Formula & Symmetry & Functional & Lowest optical phonon at the zone centre (negative if imaginary) [cm⁻¹] & Resistivity from phonons at 300 K (in the basal plane) [μΩ cm] & Resistivity from phonons at 300 K (along c) [μΩ cm] & Electron-phonon coupling constant λ & Electrons' mean free path at 300 K [nm] \\
\hline
Ni2HfGe2 & I4/mmm & DFT-PBEsol & 102.2 & 24.46 & 13.19 & 0.391 & 6.112 \\